First-principles data

Q: What does r²SCAN give for ordered Sc$_{0.5}$Ga$_{0.5}$N (Cm)?
A: The V/N is 12.5 Å³/atom.

Q: What does PBEsol+DMFT give for VS (Pnma)?
A: The highest long-lived on-site d-electron moment in the paramagnetic (PM) phase is 0.439 μ_B, the largest instantaneous d-electron local moment is 1.900 μ_B and the mass enhancement m*/m is 1.530.